compound; system; functional; remark; result
stack of α-In2Se3-type In2S3 (fourfold side up), α-In2Se3-type In2S3 (fourfold side down) and α-In2Se3-type In2S3 (fourfold side up) (bottom to top) in AcBbA BcCaB CbAaC stacking; site letters run upward through the stack, cations lowercase and anions uppercase; r2SCAN+rVV10; not checked against measurements; "perpendicular separation of neighbouring atomic planes across the gap between layers 1 and 2 from the bottom 3.018 Å; perpendicular separation of neighbouring atomic planes across the gap between layers 2 and 3 from the bottom 2.983 Å"
4-layer stack of GaS in AbbA BccB AbbA BccB stacking; site letters run upward through the stack, cations lowercase and anions uppercase; optB86b-vdW; not checked against measurements; "perpendicular separation of neighbouring atomic planes across the gap between layers 1 and 2 from the bottom 3.116 Å; perpendicular separation of neighbouring atomic planes across the gap between layers 2 and 3 from the bottom 3.113 Å; perpendicular separation of neighbouring atomic planes across the gap between layers 3 and 4 from the bottom 3.117 Å"
3-layer stack of MoSi2N4 in AbBcBbA CaAbAaC AbBcBbA stacking; site letters run upward through the stack, cations lowercase and anions uppercase; optB86b-vdW; not checked against measurements; "perpendicular separation of neighbouring atomic planes across the gap between layers 1 and 2 from the bottom 2.987 Å; perpendicular separation of neighbouring atomic planes across the gap between layers 2 and 3 from the bottom 2.987 Å"
5-layer stack of BN in Ab Ca Ab Ca Ac stacking; site letters run upward through the stack, cations lowercase and anions uppercase; r2SCAN+rVV10; -; "perpendicular separation of neighbouring atomic planes across the gap between layers 1 and 2 from the bottom 3.275 Å; perpendicular separation of neighbouring atomic planes across the gap between layers 2 and 3 from the bottom 3.261 Å; perpendicular separation of neighbouring atomic planes across the gap between layers 3 and 4 from the bottom 3.261 Å; perpendicular separation of neighbouring atomic planes across the gap between layers 4 and 5 from the bottom 3.285 Å"
5-layer stack of WS2 in AbA CaC AbA BcB CaC stacking; site letters run upward through the stack, cations lowercase and anions uppercase; optB86b-vdW; not checked against measurements; "perpendicular separation of neighbouring atomic planes across the gap between layers 1 and 2 from the bottom 3.068 Å; perpendicular separation of neighbouring atomic planes across the gap between layers 2 and 3 from the bottom 3.066 Å; perpendicular separation of neighbouring atomic planes across the gap between layers 3 and 4 from the bottom 3.065 Å; perpendicular separation of neighbouring atomic planes across the gap between layers 4 and 5 from the bottom 3.067 Å"
3-layer stack of WSi2N4 in AbBcBbA BcCaCcB CaAbAaC stacking; site letters run upward through the stack, cations lowercase and anions uppercase; rev-vdW-DF2; not checked against measurements; "perpendicular separation of neighbouring atomic planes across the gap between layers 1 and 2 from the bottom 2.997 Å; perpendicular separation of neighbouring atomic planes across the gap between layers 2 and 3 from the bottom 2.997 Å"
5-layer stack of WSe2 in AbA BcB AbA BcB CaC stacking; site letters run upward through the stack, cations lowercase and anions uppercase; r2SCAN+rVV10; -; "perpendicular separation of neighbouring atomic planes across the gap between layers 1 and 2 from the bottom 3.277 Å; perpendicular separation of neighbouring atomic planes across the gap between layers 2 and 3 from the bottom 3.271 Å; perpendicular separation of neighbouring atomic planes across the gap between layers 3 and 4 from the bottom 3.271 Å; perpendicular separation of neighbouring atomic planes across the gap between layers 4 and 5 from the bottom 3.278 Å"
monolayer MoSe₂ sandwiched between two WSe₂ monolayers in AbA BcB CaC registry (lettered from the bottom); sites labeled bottom to top, uppercase for anions and lowercase for cations, strained to the same lattice parameter; r2SCAN+rVV10; not checked against measurements; "perpendicular separation of neighbouring atomic planes across the gap between layers 1 and 2 from the bottom 3.265 Å; perpendicular separation of neighbouring atomic planes across the gap between layers 2 and 3 from the bottom 3.271 Å"
5-layer stack of InSe in AbbA BccB CaaC AbbA BccB stacking; site letters run upward through the stack, cations lowercase and anions uppercase; optB86b-vdW; not checked against measurements; "perpendicular separation of neighbouring atomic planes across the gap between layers 1 and 2 from the bottom 3.011 Å; perpendicular separation of neighbouring atomic planes across the gap between layers 2 and 3 from the bottom 3.009 Å; perpendicular separation of neighbouring atomic planes across the gap between layers 3 and 4 from the bottom 3.009 Å; perpendicular separation of neighbouring atomic planes across the gap between layers 4 and 5 from the bottom 3.012 Å"
a 5-layer stack of MoS2 in AbA CaC AbA CaC AbA stacking; sites lettered from the bottom, anions in capitals; rev-vdW-DF2; not checked against measurements; "perpendicular separation of neighbouring atomic planes across the gap between layers 1 and 2 from the bottom 3.020 Å; perpendicular separation of neighbouring atomic planes across the gap between layers 2 and 3 from the bottom 3.018 Å; perpendicular separation of neighbouring atomic planes across the gap between layers 3 and 4 from the bottom 3.018 Å; perpendicular separation of neighbouring atomic planes across the gap between layers 4 and 5 from the bottom 3.020 Å"
monolayer MoS₂ sandwiched between two WS₂ monolayers in AbA BcB CaC registry (lettered from the bottom); sites labeled bottom to top, uppercase for anions and lowercase for cations, strained to the same lattice parameter; optB86b-vdW; not checked against measurements; "perpendicular separation of neighbouring atomic planes across the gap between layers 1 and 2 from the bottom 3.052 Å; perpendicular separation of neighbouring atomic planes across the gap between layers 2 and 3 from the bottom 3.055 Å"
4L-MoSe₂ (AbA CaC AcA CbC); site letters run upward through the stack, cations lowercase and anions uppercase; optB86b-vdW; not checked against measurements; "perpendicular separation of neighbouring atomic planes across the gap between layers 1 and 2 from the bottom 3.168 Å; perpendicular separation of neighbouring atomic planes across the gap between layers 2 and 3 from the bottom 3.175 Å; perpendicular separation of neighbouring atomic planes across the gap between layers 3 and 4 from the bottom 3.168 Å"
stack of α-In2Se3-type Ga2Se3 (fourfold side up), α-In2Se3-type Ga2Se3 (fourfold side down) and α-In2Se3-type Ga2Se3 (fourfold side down) (bottom to top) in AcBbA BaAcB AbBcA stacking; site letters run upward through the stack, cations lowercase and anions uppercase; optB86b-vdW; "not checked against measurements; rough, as the gap is nearly or fully closed"; "perpendicular separation of neighbouring atomic planes across the gap between layers 1 and 2 from the bottom 3.247 Å; perpendicular separation of neighbouring atomic planes across the gap between layers 2 and 3 from the bottom 3.163 Å"
3-layer stack of α-In2Se3 (fourfold side down) in AbBcA CbBaC AbBcA stacking; site letters run upward through the stack, cations lowercase and anions uppercase; rev-vdW-DF2; "not checked against measurements; rough, as the gap is nearly or fully closed"; "perpendicular separation of neighbouring atomic planes across the gap between layers 1 and 2 from the bottom 2.962 Å; perpendicular separation of neighbouring atomic planes across the gap between layers 2 and 3 from the bottom 2.958 Å"